{"formula": "Sc1.5Y0.5Si2O7", "sg": "#12", "case": "random alloy", "xc": "DFT-HSE06", "bandgap calculated with spin–orbit coupling (SOC) [eV]": 6.41, "calculated lowest direct bandgap [eV]": 6.62, "calculated band gap bowing parameter [eV]": 0.74}
{"formula": "RuNb2B2", "sg": "#128", "case": "(101) facet, B termination above Nb", "xc": "DFT-r2SCAN", "work function Φ [eV]": 4.41}
{"formula": "In2Cu2Te3S", "sg": "#5", "case": "magnesium-for-copper substitution (Mg_Cu)", "xc": "DFT-HSE06", "(+1/0) charge transition level above the VBM [eV]": 0.99, "(+1/0) charge transition level below the CBM [eV]": 0.00}
{"formula": "monoclinic ZrO2", "sg": "P21/c", "case": "Ge on Zr's site next to N on O's site", "xc": "DFT-HSE06", "remark": "the host may rearrange around Ge_Zr–N_O(+7); Ge_Zr–N_O(+7) may not be converged", "binding energy Eb (Ge_Zr^{+1} + N_O^{+5} + h⁺ -> (Ge_Zr–N_O)^{+7}, positive if bound) [eV]": 1.65}